DFT results

Formula	Symmetry	Functional	Remark	Enthalpy of formation [eV/atom]
tetragonal Mg2CdZnTe4	P-4m2, No. 115	HSE06	doubtful: it includes the strain energy of another functional's geometry	-0.81
trigonal Cu3CdZn2Te6	P3m1, No. 156	HSE06	doubtful: it includes the strain energy of another functional's geometry	-0.27